Simulation summary

- gaseous GaCl(Me-amd), name: chloro(N,N'-dimethylacetamidinato)gallium: ωB97M-V//ωB97X-D3(BJ) (remark: not checked against measurements) adiabatic IE 6.02 eV
- interstitial Ni in amorphous SiO₂, ground-state site in each structural model, averaged over models: DD-PBE0 on r2SCAN geometries (remark: not checked against measurements; a learned potential made the glass) (+2/+1) thermodynamic transition level above the valence band edge 4.55 eV, (+1/−1) thermodynamic transition level above the valence band edge 7.44 eV
- β-Si₃N₄(0001) with 6.0 OH/nm² and 6.0 NH/nm², trichloro(cyclopentadienyl)hafnium adsorbed, surface cell area 1.50 nm²: r2SCAN+rVV10 (remark: includes a surface proton's move; the slab has a lower form) adsorption-induced change in cell dipole moment, positive with the positive end outward 0.14 e Å, shift in the adsorption energy due to zero-point vibrations 0.03 eV, harmonic ΔS of adsorption at 250 °C and 1 bar -209 J/(mol K)
- pair of neutral Br and Re atoms in vacuum, lowest state found, head-on (180° c.m. scattering), c.m. energies: scalar-relativistic LDA (remark: not checked against measurements; lacks spin-orbit coupling, which matters here) minimum internuclear distance at a collision energy of 1 eV 1.804 Å, minimum internuclear distance at a collision energy of 3 eV 1.741 Å, minimum internuclear distance at a collision energy of 10 eV 1.608 Å, minimum internuclear distance at a collision energy of 30 eV 1.409 Å, minimum internuclear distance at a collision energy of 100 eV 1.156 Å
- gas-phase reaction GeMe3I → GeMe3 + I: PBE0-D3(BJ) Ge-I internuclear distance to the outgoing ligand in the undissociated reactant 2.548 Å, total Wiberg-Mayer bond index to the leaving ligand 0.90, relaxed force constant of the cleaved bond, before cleavage 149 N/m, atoms-in-molecules (AIM) charge on the leaving ligand in the reactant -0.46 e, De (frozen fragment geometries) 344 kJ/mol
- Ru(0001) with Pd in a quarter of its top layer: r2SCAN+rVV10 (remark: the added element's arrangement is assumed) Ed − EF (outermost-layer Pd atoms) -2.82 eV, Ed − EF (outermost-layer Ru atoms) -1.56 eV
- AlCl adsorbed on Al-terminated θ-CuAl2(001) precovered with 15.7 Al per nm², 1.46 nm² cell: optB88-vdW//rev-vdW-DF2 (remark: the same calculation in rev-vdW-DF2 missed its lab check on clean surfaces; the surface itself rearranges; an adsorbed state may be short-lived) E_ads (negative if bound) -1.89 eV, adsorption energy penalty vs. the clean surface (positive = weaker binding) -0.26 eV
- the reaction Rh(C2H5)(CO)2* → Rh(C2H4)(CO)2* + H* on Rh(111): rev-vdW-DF2 (remark: further bonds break past the saddle) TS C···H distance (bond cleavage) 1.67 Å, magnitude of the imaginary vibrational wavenumber at the saddle point, slab kept rigid 517 cm⁻¹, q_ads(TS), net Bader charge -0.13 e, ΔZPE‡ (forward) -0.10 eV
- (001)-oriented SrRuO₃/P4mm-BaTiO₃/SrRuO₃ heterostructure with SrO-terminated electrodes under short-circuit boundary conditions, monodomain ferroelectric of 21 cation planes with TiO₂ terminations, cubic-perovskite-type SrRuO₃ epitaxially strained to it, atomically sharp interfaces: r2SCAN+rVV10 (remark: the same calculation in HSE06 missed its lab check) Φn (P pointing away from the interface) 1.17 eV, electron injection barrier at the electrode to which the polarization points 0.32 eV, hole barrier height for polarization directed away from the interface 1.03 eV, hole Schottky barrier height with polarization pointing toward the interface 1.89 eV
- Al in place of one Ti atom 4.2 Å below the Si-terminated C49-TiSi2(021) surface, axes a < c < b: r2SCAN+rVV10 on rescaled rev-vdW-DF2 geometries (remark: the same calculation in rev-vdW-DF2 missed its lab check on pure metals; the real surface would probably be partly covered by its own adatoms; reference state: metastable, as a structure with a displaced host atom lies lower) seg. energy (ref. like site at depth 4.5 Å, negative favors this site) 0.05 eV
- alpha-GeSe (Pnma), Ga on Ge's site: DFT-HSE06 (remark: not checked against measurements) most positive stable charge state 1 e, lowest stable charge state -1 e
- pristine Si(100) in the p(2×2) buckled-dimer reconstruction after an uptake of 5.1 HCl nm⁻², recoil ejection of SiHCl from the surface, whole SiHCl group kicked along the outward surface normal, 2 Si–Si bonds to the surface, group's Si atom 1.93 Å below the topmost atom, 1.18 nm² cell, 0 K: HSE06 on r2SCAN geometries (remark: the same calculation in r2SCAN missed its lab check on differences between elements' cohesive energies) unrelaxed removal energy of neutral SiHCl (all atoms fixed) 4.27 eV
- pair of neutral He and W atoms in vacuum, lowest-lying state found, measured from the free-atom dissociation limit: scalar-relativistic CCSD(T) (remark: not checked against measurements; lacks spin-orbit coupling, which matters here) interatomic potential at 0.6 Å 141.1 eV, interatomic potential at 0.7 Å 83.66 eV, interatomic potential at 0.8 Å 51.61 eV, interatomic potential at 0.9 Å 32.59 eV, interatomic potential at 1 Å 20.81 eV, interatomic potential at 1.1 Å 13.10 eV
- InGaZnO4 (R3m) with Ti on 6.25% of the Zn sites (7.7×10²⁰ cm⁻³), crystal with Ga and Zn in separate layers, periodic array of neutral dopants, at the undoped r2SCAN lattice, no spin-orbit coupling: LAK on r2SCAN geometries (remark: not checked against measurements) mean energy of the fourth-lowest Ti d level in the conduction band (above the valence band edge) 5.45 eV, bottom of the fourth-lowest Ti d level in the conduction band (above the valence band edge) 5.24 eV, top of the fourth-lowest Ti d level in the conduction band (above the valence band edge) 5.76 eV, filling of the fourth-lowest Ti d level in the conduction band 0.0 %, share on Ti of the fourth-lowest Ti d level in the conduction band 35 %
- monoclinic ZrO₂, Ru(Zr), total spin moment of 0 μB in the -2 charge state and 1 μB in the -3 charge state: DFT-r2SCAN (remark: a lower electronic state was found; one charge is never the lowest (negative U); one vibration describes it poorly; one charge would lose its carrier to a band; from an extrapolated curve; such barriers missed their lab check, and real ones can be far lower) Marcus barrier for electron capture in charge state -2 0.54 eV
- AlN, Nᵢ-B(Al) associate, charge-state-specific ground-state geometry: DFT-r2SCAN (remark: not checked against measurements) minimum principal component of the elastic dipole tensor, charge state -1, Fermi level at the valence band maximum (positive for expansion) -8.1 eV, elastic dipole tensor, middle principal component, q = -1, EF at VBM, positive if the defect expands the lattice -1.9 eV, P1 in the -1 charge state for EF = Ev (elastic dipole principal values ordered P1 ≥ P2 ≥ P3, positive for dilatation of the crystal) 14.1 eV
- amorphous ternary oxide containing indium and zinc in a mole ratio of 1 to 3, In atom (with a share of the trapped electrons; neighbours O at 2.14, 2.17, 2.19 and 2.36 Å; nearest metal Zn at 2.94 Å; 1.86 Å from the defect) at an O vacancy (charge 0; the missing O was bonded to 1 In and 3 Zn; nearest metals Zn at 1.6 Å, Zn at 1.8 Å, In at 1.9 Å, Zn at 3.1 Å and Zn at 3.2 Å): LAK ΔSCF on r2SCAN geometries (remark: not checked against measurements; a learned potential made the glass; it may ionize in a larger cell) In 3d binding energy relative to the average for indium in the defect-free film -0.54 eV
- pair of neutral Ti and Ag atoms in vacuum, lowest electronic state obtained, classical binary collision, repulsive part of the potential only, energy in the centre-of-mass frame: scalar-relativistic r2SCAN (remark: not checked against measurements) transport cross section at 100 eV 4.02 Å², transport cross section at 300 eV 2.49 Å², transport cross section at 1000 eV 1.38 Å², transport cross section at 3000 eV 0.709 Å²
- InGaZnO₄ quenched into the amorphous state at 270 K ps⁻¹, Ga atom (bonded to 4 O; 3.53 Å from the defect) at an O vacancy (charge +2; the missing O was bonded to 2 In, 1 Ga and 1 Zn; nearest metals In at 2.3 Å, Zn at 2.5 Å, In at 3.0 Å, Ga at 3.3 Å and Ga at 3.4 Å): LAK on r2SCAN geometries (remark: such values missed their lab check; a learned potential made the glass; includes a lasting rearrangement of the glass) C_Q(⁷¹Ga) 13.8 MHz
- tetragonal (P42/nmc) HfO2 with Y on 12.5% of the cation sites and compensating vacancies on 3.12% of the O sites, with the dopants clustered on neighbouring sites, fully relaxed Hf₂₈Y₄O₆₂ supercell: r2SCAN+rVV10 (remark: the cell is held, and may deform if free) mean Born effective charge on Y atoms 3.93 e, mean Born effective charge on Hf atoms 5.23 e, mean Born effective charge on O atoms -2.61 e
- N vacancy in the near-interface region of a SiO₂/Si₃N₄ heterostructure, layer: amorphous Si₃N₄, distance from interface 1: 0.7 Å, bonded atoms: 3 Si: TASK (remark: one site in one model; shallow levels aren't counted; the defect moves or rebonds away from this site) most stable defect charge state with the Fermi energy at the amorphous Si₃N₄ valence-band edge 1 e, stable charge q with the Fermi energy at the amorphous Si₃N₄ conduction-band edge -1 e
- surface of dried amorphous SiO₂, with exposed Si atoms under strain and 1.4 free OH per square nanometre, C atom (in C2H5S; bonded to 3 H and C) of reacted EtSH (split into C2H5S (on Si) and H (on O)), adsorbate coverage of 0.69 per nm²: HSE06 ΔSCF on r2SCAN+rVV10 geometries (remark: not checked against measurements; one small patch, and a learned potential made the glass; the surface is metastable, as it has a lower form; other products may be lower) C 1s BE shift referenced to C with 3 H and one C as bonded neighbours in ethanethiol vapour -0.91 eV
- interstitial hydrogen in amorphous indium gallium zinc oxide (In:Ga:Zn = 2:1:2), charge state +1, H forms a hydroxyl on an O with two Zn neighbours (1.96, 2.01 Å) and one In (2.28 Å), nearest other O 1.97 Å from H: DFT-r2SCAN (remark: a learned potential made the glass; this method's wavenumbers just missed their lab check) O-H stretching mode frequency (harmonic) 3422 cm⁻¹, interatomic distance of the O–H bond 0.981 Å, H Bader charge 0.61 e
- gas-phase dissociative ionization e⁻ + InMe3(CO) → InMe2(CO)⁺ + CH3 + 2 e⁻: B2GP-PLYP-D3(BJ)//ωB97X-D3(BJ) (remark: not checked against measurements) thermochemical threshold at 0 K 8.22 eV